DFT results

compound	case	method	remark	molecular adsorption energy (negative if bound) [eV]
bare TiN(100)	bis(tert-butylimido)bis(dimethylamido)molybdenum adsorbed on a full inhibitor layer of acetic acid (bound by AcOH → C2H3O2* + ½ H2; 5.6 per nm²), 1.78 nm² cell	rev-vdW-DF2//r2SCAN+rVV10	not checked against measurements; its electronic state is in doubt	-0.48